Simulation summary

We ran DFT-PBEsol on the NaRuPb<sub>2</sub>O<sub>6</sub> (001) surface [P2<sub>1</sub>/c] (12.1 Å thick) and found that its DOS within ~0.2 eV of E<sub>F</sub> is 0.290 states/eV per atom, its spin polarisation of the electronic states near the Fermi level is 45.77 % and its maximum local spin moment is 0.795 μB.
When the TaFeRhZn (110) surface [F-43m] (4.2 Å thick) is calculated with DFT-PBEsol, the DOS within ~0.2 eV of E<sub>F</sub> is 0.912 states/eV per atom, the spin polarisation of the electronic states near the Fermi level is -46.74 % and the maximum local spin moment is 1.336 μB.
When NiCuSn<sub>2</sub> [P-3m1] is calculated with r²SCAN+rVV10, the DOS within ~0.2 eV of E<sub>F</sub> is 0.373 states/eV per atom and the Fermi-surface average of v<sub>F</sub> is 8.995 10⁵ m/s.
We ran GAM on Sc2Mn2Ga2C [C2/m] and found that its DOS within ~0.2 eV of E<sub>F</sub> is 0.699 states/eV per atom.
When the SrCuGa<sub>2</sub>Al (100) surface [I-4m2] (8.4 Å thick) is calculated with DFT (r2SCAN), the DOS within ~0.2 eV of E<sub>F</sub> is 0.485 states/eV per atom.
We ran DFT-PBEsol on the Y<sub>2</sub>Pd<sub>4</sub>Sn (10-11) surface [R-3m] (7.7 Å thick) and found that its DOS within ~0.2 eV of E<sub>F</sub> is 0.550 states/eV per atom.
When the (100) surface plane of Y2IrNiAl [Imm2, No. 44] (film 8.3 angstroms in thickness) is calculated with vdW-DF2, the DOS within ~0.2 eV of E<sub>F</sub> is 0.874 states/eV per atom.
We ran vdW-DF-cx on the (010) surface of Na6CdGe2 [C2/m] (7.8 Å film) and found that its DOS within ~0.2 eV of E<sub>F</sub> is 0.390 states/eV per atom.
When the CoNi<sub>2</sub>Cu<sub>5</sub> (11-20) surface [R3m] (5.0 Å thick) is calculated with DFT-PBEsol, the DOS within ~0.2 eV of E<sub>F</sub> is 0.880 states/eV per atom, the spin polarisation of the electronic states near the Fermi level is -50.58 % and the maximum local spin moment is 1.872 μB.
We ran DFT (r2SCAN) on the Sc<sub>4</sub>Te<sub>4</sub>Se (110) surface [C2/m] (11.3 Å thick) and found that its DOS within ~0.2 eV of E<sub>F</sub> is 0.545 states/eV per atom.
When the Mg<sub>2</sub>Hf<sub>2</sub>Pt<sub>3</sub> (10-11) surface [R-3m] (3.9 Å thick) is calculated with DFT (r2SCAN), the DOS within ~0.2 eV of E<sub>F</sub> is 0.350 states/eV per atom.
We ran HSEsol on the HfPdCu (110) surface [I4mm] (9.5 Å thick) and found that its DOS within ~0.2 eV of E<sub>F</sub> is 0.370 states/eV per atom.
We ran hybrid DFT (HSE06) on the (10-11) surface of AlB2-type VB2 [P6/mmm] (11.7 Å film) and found that its DOS within ~0.2 eV of E<sub>F</sub> is 0.230 states/eV per atom.
We ran r²SCAN+SOC on the (10-10) surface of SrPtIn [P-62m] (6.6 Å film) (remark: doubtful) and found that its DOS within ~0.2 eV of E<sub>F</sub> is 0.426 states/eV per atom.
We ran hybrid DFT (HSE06) on the TaNb<sub>2</sub>Mo<sub>3</sub> (110) surface [Amm2] (7.8 Å thick) and found that its DOS within ~0.2 eV of E<sub>F</sub> is 0.656 states/eV per atom.
When the CaTi<sub>2</sub>Ir<sub>3</sub> (101) surface [P4/mmm] (8.7 Å thick) is calculated with hybrid DFT (HSE06), the DOS within ~0.2 eV of E<sub>F</sub> is 0.361 states/eV per atom.
We ran DFT (r2SCAN) on BaPd<sub>4</sub>Ge<sub>4</sub> [I4/m] and found that its DOS within ~0.2 eV of E<sub>F</sub> is 0.298 states/eV per atom.
When the tetragonal Heusler FeRh<sub>2</sub>Sn (100) surface (8.2 Å thick) is calculated with hybrid DFT (HSE06), the DOS within ~0.2 eV of E<sub>F</sub> is 0.382 states/eV per atom and the maximum local spin moment is 3.675 μB.
We ran DFT (LDA) on the (11-20) surface of ZrV3C4 [R-3m] (7.5 Å film) and found that its DOS within ~0.2 eV of E<sub>F</sub> is 0.492 states/eV per atom.
When Nb<sub>5</sub>Mo [Cmmm] is calculated with DFT (r2SCAN), the DOS within ~0.2 eV of E<sub>F</sub> is 1.118 states/eV per atom.
When the La<sub>2</sub>Co<sub>2</sub>Ge<sub>2</sub>N (010) surface [C2/m] (3.9 Å thick) is calculated with hybrid DFT (HSE06), the DOS within ~0.2 eV of E<sub>F</sub> is 0.375 states/eV per atom.
We ran MS-PBEl on the TiTaWAl (110) surface [P4mm] (9.2 Å thick) and found that its DOS within ~0.2 eV of E<sub>F</sub> is 0.750 states/eV per atom.
When a (10-10) thin film of Y<sub>3</sub>NiIn<sub>5</sub> (~13 Å thick, indexed on the ordered crystal's axes) is calculated with HISS, the DOS within ~0.2 eV of E<sub>F</sub> is 0.360 states/eV per atom.
When the Ta<sub>2</sub>NbMo<sub>3</sub> (110) surface [P4/mmm] (4.5 Å thick) is calculated with HISS, the DOS within ~0.2 eV of E<sub>F</sub> is 0.846 states/eV per atom.